First-principles data

CrFeBr4, free-standing 2D crystal | GGA-PBE (remark: not the ground state) | electronic density of states at the Fermi level N(EF): 0.984 states/eV per atom | spin polarization P close to the Fermi level: -1.41 % | largest local magnetic moment (spin contribution): 3.365 Bohr magnetons
rhombohedral TiTa (R-3m) | r²SCAN | electronic density of states at the Fermi level N(EF): 1.374 states/eV per atom | average Fermi velocity: 4.386 10⁵ m/s | energy relative to the P3m1 phase: -19.08 meV per atom
tetragonal ZrNbN2 (I41/amd) | GGA-PBEsol | electronic density of states at the Fermi level N(EF): 0.411 states/eV per atom
orthorhombic RuWO5 (Amm2), biaxial ε∥ = -0.75%, (100) plane | WC | electronic density of states at the Fermi level N(EF): 0.250 states/eV per atom